Q: What does r2SCAN+rVV10 give for FrInBr3 [P-3]?
A: The nearest-neighbour In–Br distance is 2.60 Å and the nearest-neighbour Fr–Br distance is 3.54 Å.